Simulation summary

RPBE//r²SCAN+rVV10 gives the reaction O-Mn(C5H5)* + N2H4 → O-Mn(NHNH2)* + CpH (co-reactant's ligand exchange; following O-H* + MnCp2 → O-Mn(C5H5)* + CpH; the grafted Mn is bonded to one O and one OH of the surface) on α-cristobalite SiO2(101) with 4.9 Q3 silanols (single Si-OH) per nm² (1.63 nm² cell) (remark: r2SCAN+rVV10 missed its lab check on barriers; other bonds change too; the reference surface isn't in its lowest form) a backward barrier from the adsorbed products of 0.46 eV and an effective energy barrier including the desorption step (largest climb from any state to any later state) of 0.83 eV.
PBEsol on HSE06 geometries predicts that Sc on Hf's site next to interstitial H in monoclinic HfO2 (space group P21/c) (charge -1, spin 1/2, about C1 symmetry, nucleus: Sc with 7 O at 2.10 to 2.23 Å and 1 H at 2.38 Å, part of the defect, 4.14 Å from the atom with the most spin) (remark: transition-metal guests' couplings missed their lab check; this charge is never the stable one) has a scandium-45 isotropic hyperfine constant of -1.37 MHz and an axial ⁴⁵Sc HFC parameter b (A∥ = A_iso + 2b) of -1.17 MHz.
RPBE//r²SCAN+rVV10 predicts that the reaction O-H* + Si(nPr)Cl3 → O-Si(nPr)Cl2* + HCl (first ligand exchange) on α-phase Al2O3(0001) surface after hydroxylation, with an areal density of bridging OH of 15.3 nm⁻² (1.37 nm² cell) (remark: r2SCAN+rVV10 missed its lab check on barriers) has a kinetic barrier, largest minimum-to-TS energy rise of 1.62 eV and an Ea,rev (largest minimum-to-saddle rise) of 1.00 eV.
r²SCAN+rVV10 + harmonic transition-state theory on rescaled rev-vdW-DF2 geometries and vibrations gives migration of the F atom deeper into W at its (110) surface (the most weakly bound atom of an adsorbed layer of 10.5 F atoms/nm² (6 per cell), with the others left on the surface, from its most stable site on the surface to that up to 2.15 Å deep) (remark: not checked against measurements; the saddle leads to a state with another adatom moved) a log10 of the rate coefficient in 1/s at 200 °C of -45.0, a log10 of the rate coefficient in 1/s at 300 °C of -35.0 and a log10 of the rate coefficient in 1/s at 400 °C of -28.0.
r²SCAN+rVV10//rev-vdW-DF2 predicts that the loss of one H atom from adsorbed CH3CH2I to the Ir(111) surface, leaving CH3CHI* and H*, at a fluorine precoverage of 11.6 atoms per nm² (1.03 nm² cell) (remark: the same calculation in rev-vdW-DF2 missed its lab check on clean surfaces' barriers) has an Ea from the adsorbed reactant of 0.72 eV, an Ea of the reverse step, with the products adsorbed apart as the reference of 0.98 eV and a TS energy shift, covered minus clean surface, gas-referenced of -1.36 eV.
r²SCAN ΔSCF gives an O atom (bonded to 2 W at 2.19 to 2.20 Å and 2 Hf at 2.23 to 2.25 Å; 2.6 Å from the defect's centre; 1.6 Å into the orthorhombic Hf0.5Zr0.5O2 from the electrode's outer plane that the polarization points away from) at an O vacancy (1.4 Å outside the electrode's outer plane that the polarization points away from) in a stack of o-phase Hf0.5Zr0.5O2 with W(001) top and bottom electrodes and 6.0 added O per nm² (remark: atoms' shifts narrowly missed their lab check; one small model of the interface; the stack has a lower, rebuilt form; atoms move off their sites; the defect has rebonded away from its first site) an O 1s chemical shift relative to the same atom in the absence of the defect of 0.72 eV.
HISS + one-dimensional multiphonon theory with HSE06 coupling gives La on Hf's site in HfZrO4 (space group Pc) (net spin 3 μB at charge +2 and 2 μB at charge +1) (remark: the same atoms are lower as another defect; the spin is unsure; the host also self-traps holes; such values missed their lab check badly, and real capture can be far faster) a direct multiphonon-emission cross section for valence-band hole capture at 300 K, q = +1 of 1.6e-16 cm².
HSE06 ΔSCF on r²SCAN+rVV10 geometries gives an N atom (in C4H12N2Zr; bonded to 2 C and Zr) of the adsorbed product of the step O-H* + O-Zr(NMe2)3* → (O)2Zr(NMe2)2* + HNMe2 (earlier: Zr(NMe2)4 binds at O-H and loses NMe2 as HNMe2) on amorphous InGaZnO4 with a surface OH density of 6.9 nm⁻² (coverage 0.86 per nm²) (remark: its lab check passed, but had no case like this; one small patch, and a learned potential made the glass; the surface is metastable, as it has a lower form; the product may have lower forms) an EB(N 1s) (adsorbate-free surface E_vac = 0, calibrated to one experimental line) of 402.30 eV.
HSE06 hybrid DFT predicts that tetragonal (P42/nmc) ZrO2 with Sc on 12.5% of the cation sites and Mo on 6.25% of the cation sites (stress-free, one quasi-random Zr26Sc4Mo2O64 cell) (remark: not checked against measurements) has a smallest pseudocubic lattice constant of 5.067 angstrom, a median of the three pseudocubic lattice parameters of 5.084 angstrom and a length of the longest pseudocubic cell edge of 5.191 angstrom.
rev-vdW-DF2 predicts that the elementary step CH3CNCH(CH2)CH2* + * → CH2CH(CH2)N* + CH3C* on Al-terminated NiAl(100) (remark: this method missed its lab check) has an Ea from the adsorbed reactant of 0.60 eV.
PBEsol ΔSCF on r²SCAN+rVV10 geometries predicts that a surface Si atom (bonded to O and 2 N, and to O of the adsorbate; 1.1 Å below the adsorbate-free surface's top heavy atom) beside adsorbed atomic O on (0001) face of beta-Si3N4 bearing 6.0 OH and 6.0 NH species per square nanometre (coverage 0.67 per nm²) (remark: its lab check passed, but had no case like this; the surface is metastable, as it has a lower form; a bond of the surface opens) has an EB(Si 2p3/2) (adsorbate-free surface E_vac = 0, calibrated to one experimental line) of 107.75 eV and a Si 2p3/2 chemical shift referenced to the substrate's own Si 2p3/2 line of 0.82 eV.
G0W0@ωB97X-D3(BJ)//ωB97X-D3(BJ) predicts that gaseous MoSF (name: fluorosulfidomolybdenum) (remark: not checked against measurements) has a BE of occupied level 13 (levels counted from the highest, degeneracies grouped) of 35.3 eV.